DFT results

At the DFT-r2SCAN level, triclinic La8RuAu2C (space group #2) shows a resistivity–mean free path product along the worst axis of 41.8 ×10⁻¹⁶ Ω m² and a current spin polarisation P of -8 %.

At the DFT-r2SCAN level, CsTl3F6 (space group P21/c) shows a fluorine 2p occupation number per atom of 5.6 and a normalized first moment of the occupied F 2p projected density of states about the VBM of -2.46 eV.

According to DFT-r2SCAN, rhombohedral Cs6NpO6 (space group #148) has an electron effective mass mn* (density of states) of 1.4 m0, an effective density of states for electrons at room temperature of 4.2e+19 cm^-3, a spacing of the two lowest conduction bands in the spin channel of the CBM of 0.40 eV, an exchange splitting between the conduction band minima of the two spin channels of 0.00 eV, a density-of-states mass md* for holes of 21 m0 and a valence-band effective DOS at room temperature of 2.4e+21 cm^-3.

At the DFT-r2SCAN level, tetragonal Zr2FeIr3Si4 (space group #115) shows a zirconium 4d occupation number per atom of 3.0, an occupied Zr 4d band center relative to the Fermi level of -2.38 eV, an iron 3d occupation number per atom of 6.9, an occupied Fe 3d band center relative to the Fermi level of -2.07 eV, an iridium 5d occupation number per atom of 8.1 and an occupied Ir 5d band center relative to the Fermi level of -3.73 eV.